Computed values

At the LAK level, orthorhombic Au3W in Pmmn, orthorhombic (+1.5% uniaxial strain along [010], other dimensions held) shows a calculated energy gap of 0.00 eV.
According to PBEsol, SiMnSe4 in C2/m (on the lattice of TiMnSe4) has a net magnetization of 0.48 μ_B/atom.
At the HSE06 level, orthorhombic SnIr3Y3 in Cmcm, orthorhombic shows a N(E) within ~0.4 eV of EF of 0.499 states/eV per atom.
At the MS-B86bl level, ZrRu2Sn in Fm-3m shows an atomic volume of 16.6 Å3/atom.
At the SevenNet-0+D3(BJ) (machine-learned potential) level, tetragonal TiZrPb2O6 in P4/mmm, tetragonal shows an atomic volume of 13.6 Å3/atom.
At the BEEF-vdW level, tetragonal La5SbBi4 in I4/m, tetragonal shows a N(E) within ~0.2 eV of EF of 0.115 states/eV per atom.
According to r²SCAN+D3(BJ), rhombohedral Pd3TeSe5 in R3, rhombohedral (on the lattice of Pt3TeSe5) has a N(E) within ~0.2 eV of EF of 0.372 states/eV per atom.
According to r2SCAN, Ta3Os in Pm-3n has an atomic volume of 17.0 Å3/atom.
At the RS-DDH level, cubic VKCl6 in F-43m, cubic (-1% uniaxial strain along [111]) shows a calculated direct band gap of 2.752 eV.
According to r2SCAN, rhombohedral Zn6S3Se2Te in R3m, rhombohedral has a lattice parameter a of 3.963 Å, a lattice constant c of 58.37 Å, a ρ of 4.856 g/cm³ and a mean nearest-neighbour distance of 2.387 Å.
According to SevenNet-l3i5 (machine-learned potential), monoclinic ZnBe2PbSe4 in Pm, monoclinic has a softest optical mode frequency at q = 0 (negative if unstable) of 13.27 1/cm.
At the PET-OMat-S (machine-learned potential) level, tetragonal AgZr4Hf in P4/mmm, tetragonal shows a ΔHf of -0.03 eV atom⁻¹.
At the HSE06+D3(BJ) level, CuAgIrBr6 in R3 (-2.4% biaxial strain in the (0001) plane) shows a net magnetization of 0.11 μ_B/atom.
According to PBEsol, rhombohedral ZnAsP in R3m, rhombohedral has a N(E) within ~0.2 eV of EF of 0.309 states/eV per atom and a ⟨vF⟩ of 9.962 10⁵ m/s.
At the PBEsol level, TiSiO4 in Cmmm shows an atomic volume of 9.1 Å3/atom.
According to r2SCAN, trigonal Ca3Al3Ge2NbO14 in P321, trigonal has a ΔHf of -2.98 eV atom⁻¹.